Q: What does MACE-MPA-0 (machine-learned potential) give for Lu2Co5RuB4 (lutetium cobalt ruthenium boride) (Cmmm, no. 65)?
A: The enthalpy of formation is -0.52 eV per atom.